Computed values

reaction Cu(hfac)2* → Cu(CF3C(O)CC(CF3)O)(hfac)* + H* on Al/Cu-terminated η2-CuAl(001) (axes b < c < a), hfac: hexafluoroacetylacetonate / r²SCAN+rVV10//rev-vdW-DF2 (remark: this method puts whole depositions too far uphill) / surface reaction energy ΔE, each adsorbate in its own cell -0.08 eV
elementary step Si2H6(ads) + F(ads) → SiH3SiH2(ads) + HF(ads) on C54-TiSi2(131) (Si/Ti termination, axes a < b < c) / rev-vdW-DF2 (remark: not checked against measurements; an adsorbate has partly split) / surface reaction energy ΔE, each adsorbate in its own cell 0.80 eV
step in which adsorbed CHCHCCH and adsorbed O react to give adsorbed CHCCHC and adsorbed OH on Ir(100) / r²SCAN+rVV10//rev-vdW-DF2 (remark: not checked against measurements) / surface reaction energy ΔE, each adsorbate in its own cell 0.07 eV
SiBrI2* → SiBrI* + I* on the Sc/Si-terminated ScSi(010) surface (lattice constants c < a < b) / rev-vdW-DF2 (remark: not checked against measurements) / surface reaction energy ΔE, each adsorbate in its own cell -1.03 eV
the reaction Zn(C2H5)* → Zn* + C2H5* on Pt(111) / rev-vdW-DF2 (remark: this method puts whole depositions too far uphill) / surface reaction energy ΔE, each adsorbate in its own cell -0.35 eV
the reaction CH3CHCH* → CH3CCH* + H* on Al-terminated NiAl(100) / RPBE//rev-vdW-DF2 (remark: not checked against measurements) / surface reaction energy ΔE, each adsorbate in its own cell -0.32 eV
reaction Co(CH3CH(CH2)NC(CH3)NCH(CH3)CH3)* → Co* + CH3CH(CH2)NC(CH3)NCH(CH3)CH3* on Co/Si-terminated CoSi(100) precovered with 15.4 Si per nm², 1.56 nm² cell / optB88-vdW//rev-vdW-DF2 (remark: this method puts whole depositions too far uphill; the surface itself rearranges; the layer rearranges into a higher form than its reference, and a lower one may exist; the layer rearranges into a lower form than its reference; an adsorbed state may be short-lived; the layer is metastable) / surface reaction energy ΔE, each adsorbate in its own cell -0.70 eV
amorphous InGaZnO4 with a surface OH density of 6.9 nm⁻², reaction O-H* + O-TiCl3* → (O)2TiCl2* + HCl (later ligand exchange; following O-H* + TiCl4 → O-TiCl3* + HCl; the grafted Ti is bonded to one O and one OH of the surface), 1.16 nm² cell / r²SCAN+rVV10 (remark: not checked against measurements; one patch of a glass that a learned potential made) / ΔE_rxn (to separated products) 0.91 eV / E_adsorbed products − E_reactants, before desorption 0.51 eV / gaseous product desorption energy 0.40 eV
Cu(CH3N(CH3)CH2C(CH3)O)* → Cu* + CH3N(CH3)CH2C(CH3)O* on the Al/Cu-terminated θ-CuAl2(101) surface / rev-vdW-DF2 (remark: this method puts whole depositions too far uphill) / surface reaction energy ΔE, each adsorbate in its own cell -0.26 eV
the reaction Al(CH3)3* + ZrI4* → Al(CH3)3I* + ZrI3* on Al-terminated D023-ZrAl3(110) / RPBE//rev-vdW-DF2 (remark: this method puts whole depositions too far uphill; an adsorbate has partly split) / surface reaction energy ΔE, each adsorbate in its own cell 0.30 eV
elementary step Rh(cod)(ads) + O(ads) → Rh(cyclo[CCH2CH2CHCHCH2CH2CH])(ads) + OH(ads) on Rh(100), cod: 1,5-cyclooctadiene / optB88-vdW//rev-vdW-DF2 (remark: this method puts whole depositions too far uphill) / surface reaction energy ΔE, each adsorbate in its own cell -0.06 eV
the reaction Hf(NH2)Cp2Cl2* → HfCp2(NH)Cl2* + H* on Hf/N-terminated HfN(100) / r²SCAN+rVV10//rev-vdW-DF2 (remark: this method puts whole depositions too far uphill; an adsorbate's ring lies on the surface, and has nearly left its metal) / surface reaction energy ΔE, each adsorbate in its own cell 0.07 eV
Na2Si2O5 glass, reaction Na-O + HF → Na-F + H-O of one molecule with one Na-O bond, at one 2.55 Å bond picked for a low transition state, with the attacked Na bonded to 5 O, and the leaving O to 1 Si and 3 Na at angles of 84°, 89° and 161° to the bond / r²SCAN+rVV10 (remark: this method missed its lab check on reaction energies; a learned potential made the glass; other bonds change too; the search is unsure in glasses with a metal; the molecule falls apart with no barrier; the attacked bond doesn't fully break) / ΔE_rxn (vs. free molecule + empty glass, negative = favourable) -1.83 eV
amorphous Si3N4 with 4.3 NH2 and 4.3 NH per nm², etch step (*N)2(*NH)SiF + HF(g) → (*N)(*NH)SiF2 + *NH (HF breaking the Si-N back bond (to *N)), at the Si that starts bonded to F at 1.61, N at 1.70, N at 1.78 and N at 1.82 Å, whose 1.78 Å bond breaks, 1.16 nm² cell / HSE06-D3(BJ)//r²SCAN+rVV10 (remark: not checked against measurements; its edge-sharing tetrahedra may be unusually reactive; one patch of a glass that a learned potential made; one site of one small amorphous model; the surface is metastable, as it has a lower form) / relative energy of the product (separated reactants = 0) -1.32 eV
the reaction Ta(Cp)* → Ta* + (Cp)* on Si-terminated TaSi2(10-12) precovered with 15.7 Si per nm², 1.53 nm² cell / RPBE//rev-vdW-DF2 (remark: this method puts whole depositions too far uphill; the surface itself rearranges; the layer rearranges into a lower form than its reference; an adsorbed state may be short-lived; the layer has a lower arrangement that the search missed; the layer is metastable) / surface reaction energy ΔE, each adsorbate in its own cell 1.58 eV
reaction Al(CH3CH(CH2)CH3)3* + Ni(tmeda)Cl2* → Al(CH3CH(CH2)CH3)3Cl* + Ni(tmeda)Cl* on Al-terminated Ni2Al3(10-11), tmeda: tetramethylethylenediamine / rev-vdW-DF2 (remark: this method puts whole depositions too far uphill) / surface reaction energy ΔE, each adsorbate in its own cell -0.42 eV
HfF4(100), ligand transfer F* + SiBr4 → Br* + SiFBr3, which hands Br to a top Hf atom (originally bonded to 6 F), 1.52 nm² cell / r²SCAN+rVV10 (remark: not checked against measurements; the product has a lower form) / ΔE (separated reactants → separated products) 0.06 eV / E_des of the gaseous product 0.82 eV
Ti(C6H6)2(a) → Ti(C6H6)(a) + C6H6(a), Ti5Si3(0001), Si/Ti termination / RPBE//rev-vdW-DF2 (remark: this method puts whole depositions too far uphill; the program warned about an electronic state) / surface reaction energy ΔE, each adsorbate in its own cell -1.17 eV
amorphous In2O3, reaction In-O + HCl → In-Cl + H-O of one molecule with one In-O bond, at one 2.27 Å bond picked as typical, with the attacked In bonded to 5 O, and the leaving O to 4 In at angles of 89°, 92° and 115° to the bond / r²SCAN+rVV10 (remark: this method missed its lab check on reaction energies; a learned potential made the glass; other bonds change too; the search is unsure in glasses with a metal; the molecule falls apart with no barrier) / ΔE_rxn (vs. free molecule + empty glass, negative = favourable) 0.99 eV
reaction HfCpCl3* → Hf(cyclo[CCHCHCHCH])Cl3* + H* on Si-terminated HfSi(210) (axes b < c < a) / r²SCAN+rVV10//rev-vdW-DF2 (remark: this method puts whole depositions too far uphill; an adsorbate's ring lies on the surface, and has nearly left its metal) / surface reaction energy ΔE, each adsorbate in its own cell 0.12 eV
loss of one O atom from adsorbed HCHO to the Ru(0001) surface, leaving CH2* and O*, at a CH3 precoverage of 5.9 per nm², 1.02 nm² cell / r²SCAN+rVV10//rev-vdW-DF2 (remark: not checked against measurements) / surface reaction energy ΔE, each adsorbate in its own cell -1.02 eV
the reaction MoOCl4* + SiI3* → MoOCl3* + SiClI3* on Si-terminated hexagonal MoSi2(10-11) / rev-vdW-DF2 (remark: this method puts whole depositions too far uphill; the surface itself rearranges; an adsorbate has partly split) / surface reaction energy ΔE, each adsorbate in its own cell 0.62 eV
borophosphosilicate glass (Si28B6P4O75, B:P:Si = 3:2:14), reaction Si-O + CH3OH → Si-OCH3 + H-O of one molecule with one Si-O bond, at one 1.62 Å bond picked as typical, with the attacked Si bonded to 4 O, and the leaving O to 2 Si at an angle of 143° to the bond / PBE0-D3(BJ) on r²SCAN+rVV10 geometries (remark: the same calculation in r2SCAN+rVV10 missed its lab check on reaction energies; the glass is a bond-switching model) / ΔE_rxn (vs. free molecule + empty glass, negative = favourable) 0.58 eV
reaction Ru(Me-amd)2(CO)2* → Ru(Me-amd)(CO)2* + Me-amd* on Ru/Si-terminated CsCl-type RuSi(110), Me-amd: N,N'-dimethylacetamidinate / RPBE//rev-vdW-DF2 (remark: this method puts whole depositions too far uphill) / surface reaction energy ΔE, each adsorbate in its own cell -2.26 eV
WO3 glass, reaction W-O + H2S → W-SH + H-O of one molecule with one W-O bond, at one 1.94 Å bond picked for a low transition state, with the attacked W bonded to 5 O, and the leaving O to 2 W at an angle of 105° to the bond / r²SCAN on r²SCAN+rVV10 geometries (remark: the same calculation in r2SCAN+rVV10 missed its lab check on reaction energies; a learned potential made the glass; other bonds change too; its cells are open ones, with large voids; the search is unsure in glasses with a metal; the attacked bond doesn't fully break; counted from a lower form of the glass) / ΔE_rxn (vs. free molecule + empty glass, negative = favourable) -0.50 eV
elementary step Mo(NH3)(PF3)4* → Mo(NH2)(PF3)4* + H* on β-Mo2N(001) (Mo/N termination) / optB88-vdW//rev-vdW-DF2 (remark: this method puts whole depositions too far uphill) / surface reaction energy ΔE, each adsorbate in its own cell -1.59 eV
Si0.5Ge0.5(100)-(2×1), with one Cl on each dimer atom, etch step (*Si)GeCl3 + *Ge-Cl → *Si + *Ge + GeCl4(g) (GeCl4 leaving, with a neighbour's Cl; once the site has reacted with 2 Cl2), at the Ge that starts bonded to Cl at 2.18, Cl at 2.18, Cl at 2.19, Cl at 2.78 and Si at 2.53 Å, whose 2.53 Å bond breaks, 1.22 nm² cell / HSE06-D3(BJ)//r²SCAN+rVV10 with a ωB97M-V cluster correction (remark: r2SCAN+rVV10 missed its lab check on desorption; includes the strain of a crowded layer; may include the relief of strain in an etched pit; one random arrangement of the alloy) / ΔEr (final state: separated products) -0.23 eV / desorption energy of the gas-phase product 0.31 eV
the reaction cyclo[CH(CH3)CH2CH2CH2CH2]* → cyclo[C(CH3)CH2CH2CH2CH2]* + H* on Si-terminated ZrSi2(021) (axes c < a < b) / RPBE//rev-vdW-DF2 (remark: not checked against measurements) / surface reaction energy ΔE, each adsorbate in its own cell 0.01 eV
Si(111) with a full layer of Cl, one on each top Si atom, etch step (*Si)3SiCl + Br2(g) → (*Si)2SiBrCl + *SiBr (Br2 breaking the Si-Si back bond), 1.15 nm² cell / HSE06-D3(BJ)//r²SCAN+rVV10 (remark: not checked against measurements; an adsorbed atom ends beneath the surface) / minimum ΔE_rxn over the sites sampled (separated reactants → product) 2.11 eV
reaction SiH3CH3* → CH3* + SiH3* on Si-terminated tetragonal WSi2(112) precovered with 12.9 O per nm², 1.24 nm² cell / r²SCAN+rVV10//rev-vdW-DF2 (remark: not checked against measurements; the surface itself rearranges; may include a further rebuilding of the surface) / surface reaction energy ΔE, each adsorbate in its own cell 0.12 eV
low-density amorphous SiO2 network, reaction Si-O + H2 → Si-H + H-O of one molecule with one Si-O bond, lowest found in a search over such bonds / r²SCAN+rVV10 (remark: this method missed its lab check on reaction energies; the glass is a bond-switching model) / ΔE_rxn (vs. free molecule + empty glass, negative = favourable) 0.42 eV
splitting of surface-bound Ta(CO)3 into surface-bound Ta(CO)2 and CO on the nitrogen-terminated (10-11) face of the epsilon phase of TaN / RPBE//rev-vdW-DF2 (remark: this method puts whole depositions too far uphill) / surface reaction energy ΔE, each adsorbate in its own cell 0.33 eV